At the rev-vdW-DF2 level, a single Ge_Ir defect on a site 0.7 Å under the stepped (211) surface of Ir (remark: this method missed its lab check on pure metals) shows a Ge_Ir defect formation energy with chemical potentials from solid Ge and solid Ir of -1.01 eV and an energy change on moving the impurity to this site from an equivalent site 4.6 Å below the surface of -1.63 eV. According to BEEF-vdW on rescaled rev-vdW-DF2 geometries, S_Al in Al3Ta(110) (Al termination, depth 4.0 Å) (remark: the same calculation in rev-vdW-DF2 missed its lab check on pure metals) has a S-for-Al substitutional energy with μ(S) = E(H2S, gas) − E(H2, gas) and μ(Al) = E(solid Al) per atom of 1.62 eV. At the r²SCAN+rVV10 on rescaled rev-vdW-DF2 geometries level, a single Hf-for-Ti substitution 4.0 Å under the terminating Al plane of Al3Ti(110) (remark: the same calculation in rev-vdW-DF2 missed its lab check on pure metals; run without spin, though it may be magnetic) shows a Hf_Ti defect formation energy with chemical potentials from solid Hf and solid Ti of 0.14 eV. According to r²SCAN+rVV10 on rescaled rev-vdW-DF2 geometries, O in place of one Ti atom 0.4 Å below the Si/Ti-terminated TiSi(210) surface (axes b < c < a, O relaxes off the site) (remark: the same calculation in rev-vdW-DF2 missed its lab check on pure metals; metastable, as the impurity lies over 1 eV lower away from the site) has an O-for-Ti substitutional energy with μ(O) = E(H2O, gas) − E(H2, gas) and μ(Ti) = E(solid Ti) per atom of 2.02 eV and an energy change on moving the impurity to this site from an equivalent site 5.1 Å below the surface of -1.51 eV.